Calculated properties

Compound; Symmetry; System; Theory; Surface energy γ [J/m^2]
SrCu2In5; C2/m; (010) surface, 7.8 Å film; r2SCAN+SOC; 0.81